TiGe3As4O2 in P1, No. 1; GGA-PBE (remark: doubtful); mean clamped-ion dielectric constant 16.20; zero-frequency electronic refractive index (directional average) 4.026
RbKSn2O3 in R-3m; GGA-PBE (remark: doubtful); mean clamped-ion dielectric constant 4.876; zero-frequency electronic refractive index (directional average) 2.208
Ac2O2BrCl in P4mm, No. 99; r²SCAN; mean clamped-ion dielectric constant 3.905; zero-frequency electronic refractive index (directional average) 1.976; Δn (ne − no) -0.038
Pb2TiSnO6 in R3m, No. 160; GGA-PBE; mean clamped-ion dielectric constant 6.638
GaInO3 in R3c, No. 161; GGA-PBE; mean clamped-ion dielectric constant 4.935; zero-frequency electronic refractive index (directional average) 2.221
NaAgCl2 in Pmmn, No. 59; GGA-PBEsol; mean clamped-ion dielectric constant 3.709; zero-frequency electronic refractive index (directional average) 1.926
LiI in Fm-3m; r²SCAN; mean clamped-ion dielectric constant 3.807; zero-frequency electronic refractive index (directional average) 1.951; Δn (ne − no) 0.000; vs lab value: electronic permittivity = 3.8, refractive index = 1.95 (activated scintillator)
NaLiTaNbO6 in R3, No. 146; GGA-PBE; mean clamped-ion dielectric constant 3.990; zero-frequency electronic refractive index (directional average) 1.997; Δn (ne − no) -0.406